First-principles data

With harmonic transition-state theory on rev-vdW-DF2, we obtain for the reaction MoH2Cp2* → MoH2(cyclo[CCHCHCHCH])(Cp)* + H* on Mo(110) precovered with 11.4 O per nm² (1.75 nm² cell) (remark: this method missed its lab check on clean surfaces' barriers; an adsorbate's ring lies on the surface, and has nearly left its metal; the layer has a lower arrangement that the search missed; the barrier may be far too high, as the path may not begin at the reactant's lowest pose; may be too fast, as any rise to the separated fragments isn't counted) a lg(k$_{fwd}$/s⁻¹) at 200 °C of 3.9, a lg(k$_{fwd}$/s⁻¹) at 300 °C of 5.6 and a lg(k$_{fwd}$/s⁻¹) at 400 °C of 6.7. With harmonic transition-state theory on rev-vdW-DF2, we obtain for the reaction Ru(chd)(CO)3* + O* → Ru(chd)(CO)2* + CO2* on Ru(10-15) (chd: 1,3-cyclohexadiene) (remark: this method missed its lab check on barriers; the barrier may be far too high, as the path may not begin at the reactant's lowest pose; only an estimate, as no saddle converged) a log₁₀(k$_1$/s⁻¹), forward step, per site with θ = 1 for each adsorbed reactant, T = 200 °C of -3.9, a log₁₀(k$_1$/s⁻¹), forward step, per site with θ = 1 for each adsorbed reactant, T = 300 °C of -1.3, a log₁₀(k$_1$/s⁻¹), forward step, per site with θ = 1 for each adsorbed reactant, T = 400 °C of 0.6 and a log10 of the site-normalized backward rate constant in s⁻¹ at unit coverages, 300 °C of -4.7. Calculations on the reaction Ru(chd)(CO)3* → Ru(cyclo[CH2CHCHCHCHCH])(CO)3* + H* on Al-terminated RuAl(100) precovered with 22.3 Ru per nm² (1.61 nm² cell, chd: 1,3-cyclohexadiene) with harmonic transition-state theory on rev-vdW-DF2 (remark: this method missed its lab check on clean surfaces' barriers; the surface itself rearranges; the layer rearranges into a higher form than its reference, and a lower one may exist; an adsorbate's ring lies on the surface, and has nearly left its metal; it may split as it lands; the program warned about an electronic state; the search may have missed a lower arrangement of the layer; may be too fast, as any rise to the separated fragments isn't counted; further bonds break past the saddle) yield a lg(k$_{fwd}$/s⁻¹) at 200 °C of 11.9, a lg(k$_{fwd}$/s⁻¹) at 300 °C of 12.0 and a lg(k$_{fwd}$/s⁻¹) at 400 °C of 12.1. Calculations on the dissociation of adsorbed SiHCl$_3$ into adsorbed SiHCl$_2$ and Cl on Rh(100) with harmonic transition-state theory on RPBE//rev-vdW-DF2 (remark: it probably has a faster way to split; further bonds break past the saddle; the reactant is unbound in this method, so this means little) yield a lg(k$_{fwd}$/s⁻¹) at 200 °C of 9.9, a lg(k$_{fwd}$/s⁻¹) at 300 °C of 10.3 and a lg(k$_{fwd}$/s⁻¹) at 400 °C of 10.6. With harmonic transition-state theory on rev-vdW-DF2, we obtain for the reaction Ir(C2H4)2(Cp)* + O* → Ir(cyclo[CCHCHCHCH])(C2H4)2* + OH* on Ir(100) (remark: this method missed its lab check on barriers; a lower minimum lies just before the saddle; DFT didn't follow the whole path) a log₁₀(k$_1$/s⁻¹), forward step, per site with θ = 1 for each adsorbed reactant, T = 200 °C of 11.6, a log₁₀(k$_1$/s⁻¹), forward step, per site with θ = 1 for each adsorbed reactant, T = 300 °C of 11.7 and a log₁₀(k$_1$/s⁻¹), forward step, per site with θ = 1 for each adsorbed reactant, T = 400 °C of 11.8.